DFT results

DFT (PBEsol) predicts that ordered InP0.8Sb0.2 in I-4m2, no. 119 has a formation energy from the elements of -0.15 eV atom⁻¹.
HSE06 hybrid DFT predicts that CrCs2F6(110) in Fm-3m, no. 225 (t_film = 9.4 Å) has a CBM depth below vacuum of 5.67 eV.